Computed values

## α-cristobalite SiO₂ (101) with silanol number αOH = 4.9 nm⁻² (single silanols), O atom (in C2H8AlHfO3; bonded to H and Hf; accepting an H bond from O) of the adsorbed product of the step Hf-O-H* + AlMe3 → Hf-O-AlMe2* + CH4 (earlier: HfCl4 binds at O-H and loses Cl as HCl, then H2O replaces the grafted group's Cl with OH, releasing HCl (three times)), areal coverage of 0.61 per square nanometer
r²SCAN+rVV10 results
remark: the product may have lower forms
bond length d(O-H): 0.96 Å
bond length d(O-Hf): 1.97 Å
d(H···A) of the H-bond accepted from O: 1.93 Å
vertical offset Δz from the highest non-H atom of the pre-adsorption surface: 1.6 Å